1. the aqueous equilibrium [Ru(H2O)6]³⁺ + C3H6NO2⁻ ⇌ [Ru(C3H6NO2)(H2O)4]²⁺ + 2 H2O, ligand, in any protonation state: β-alaninate: PBE0-D3(BJ)/SMD//B3LYP-D4 with no outer waters (remark: the same calculation in ωB97M-V/SMD missed its lab check; the method's mean absolute error on like measurements is 8.8 log units) lg K for complex formation at 25 °C 31.2
2. monoclinic IGZO [P2/m], nearest-neighbor F_{O}–F_{i} pair, Ga and Zn ordered in rows, charge +1, spin 1/2, on the O site with 2 Ga and 2 Zn at a mean 1.99 Å, about C1 symmetry, nucleus: Ga with 5 O at 1.89 to 2.09 Å, 3.5 Å from the atom with the most spin: PBEsol on HSE06 geometries (remark: the sign means little, as η is near 1) ⁶⁹Ga nuclear quadrupole coupling eQV_zz/h 6.23 MHz
3. gaseous AlH(iPr), name: hydrido(isopropyl)aluminium: ωB97M-V//ωB97X-D3(BJ) positive-ion energy change on relaxing from the neutral's geometry -0.74 eV, E(anion//anion) − E(anion//neutral) -0.32 eV
4. amorphous SiO2 surface bearing 4.1 Si-CH3 groups per square nanometer, etch step (*O)3Si(CH3) + HF(g) + NH3(g) → (*O)3SiF + CH4(g) + NH3(g) (HF replacing CH3, with NH3 as the proton's relay), scission of the 1.85 Å bond at the Si with starting bonds Si-O 1.62, 1.64, 1.67 Å and Si-C 1.85 Å, in-plane cell area 1.45 nm²: r2SCAN+rVV10 (remark: one patch of a glass that a learned potential made; one site of one small amorphous model) E_HOMO (slab, before reaction, vs. vacuum) -7.25 eV, lowest unoccupied orbital energy of the initial slab on the absolute vacuum scale -1.11 eV, change in outward dipole moment per cell from the initial surface to the transition state 0.60 e Å
5. O-vacancy defect near the interface of an amorphous Al2O3 film on amorphous InGaZnO4, 3-coordinated site (all Al) in amorphous Al2O3, 3.1 Å away from interface 2: hybrid DFT (HSE06) (remark: one site in one model; one charge is only metastable; this method missed its lab check) defect level (+1/0) above E_V of a-InGaZnO4 3.54 eV, (+1/0) charge transition level below the CBM of amorphous InGaZnO4 -0.92 eV, defect level (+1/0) above E_V of a-Al2O3 3.30 eV, (+1/0) charge transition level below the CBM of amorphous Al2O3 2.14 eV
6. gas-phase negative ion formation via e⁻ + HfF2Cl → HfF2 + Cl⁻: r2SCAN-D4//ωB97X-D3(BJ) (remark: not checked against measurements; the spin-orbit correction may lower a closed shell slightly too much) thermochemical reaction threshold ΔE(0 K) 1.80 eV
7. Si-substituted Al0.75Sc0.25N in the zinc blende structure, 6.25% of cation sites, charge-balanced by empty cation sites (2.08% of cation sites), unstressed, disorder represented by a single Al32Sc12Si3N48 quasirandom cell: HSE06 on r2SCAN+rVV10 geometries (remark: not checked against measurements) VBM position with the wurtzite VBM as zero, anion-aligned 0.12 eV, ΔCBM vs. wurtzite, anion alignment -0.86 eV
8. individual Li atom on a free-standing 1H-WS2 membrane with a single-atom W vacancy, at the relaxed adatom position: r2SCAN+rVV10 Bader charge of Li 0.89 e, Hirshfeld magnetic moment of Li 0.00 μB, total spin magnetic moment 1 μB, r_min(Li–S) 2.27 Å
9. clean NiAl(110) surface after uptake of 13.0 Cl atoms/nm², 0.92 nm² surface cell: r2SCAN+rVV10 (remark: a rebuilt layer, which a real surface needn't reach) mean q_Bader(Al) before modification, lifted surface Al bonded to 4 added Cl atoms 1.51 e, final mean Bader charge on lifted surface Al with 4 bonds to added Cl 2.46 e
10. Ru interstitial in a-HfO2, total charge +4, E_F halfway between the band edges, sample mean over cells with the metal at each cell's lowest-energy site: DFT (r2SCAN) (remark: not checked against measurements; a learned potential made the glass) E_sol vs. bulk Ru 4.41 eV, incorporation energy relative to an isolated Ru atom -1.86 eV
11. gas-phase reaction SbMe2 → SbMe + Me: CCSD(T)//PBE0-D3(BJ) ΔH_diss(298 K) of the bond 219.4 kJ/mol
12. pristine (110) facet of InP, reaction Al(CH3)3(g) → Al(CH3)2* + CH3* (dissociative adsorption; Al(CH3)2 goes to the P atom and CH3 to the In atom) at two bonded surface atoms (bare In and bare P), 1.47 nm² supercell: RPBE//r2SCAN+rVV10 (remark: not checked against measurements) binding energy of the reactant to the surface (negative if bound) -0.21 eV, relative energy of the product (non-interacting reactants taken as zero) -0.08 eV